Calculated properties

At the HSE06 hybrid DFT level, an interstitial H defect in the near-interface region of a HfO2/SiO2/Si0.75Ge0.25(001) stack with the Si0.75Ge0.25 strained to match Si (1.4 Å into the amorphous SiO2 from interface 4, the lower (001) face of Si0.75Ge0.25 against SiO2, bonded to 1 Si at charge +1, bonded to 1 Si at charge -1) (remark: one site in one model; its rebonding leaves an atom further out short of a bond; this method missed its lab check) shows an optical (vertical) defect level for charge 0 → -1, referenced to the valence band edge of Si0.75Ge0.25 of 1.02 eV, a structural relaxation energy after vertical charging, q = 0 to q = -1 of 0.31 eV and a ΔQ (0/-1) of 4.1 amu^½ Å.
According to HSE06 hybrid DFT, interstitial H near the interface of pseudomorphic Si on Si0.75Ge0.25(001) (4.1 Å into the Si0.75Ge0.25 from interface 1, bonded to 2 Si at charge +1, bonded to 1 Si at charge -1) (remark: one site in one model; a metastable level; this method missed its lab check) has an optical (vertical) defect level for charge +1 → 0, referenced to the valence band edge of Si0.75Ge0.25 of 0.77 eV, a structural relaxation energy after vertical charging, q = +1 to q = 0 of 0.05 eV, an optical (vertical) defect level for charge 0 → +1, referenced to the valence band edge of Si0.75Ge0.25 of 0.66 eV, a structural relaxation energy after vertical charging, q = 0 to q = +1 of 0.05 eV and a ΔQ (+1/0) of 0.9 amu^½ Å.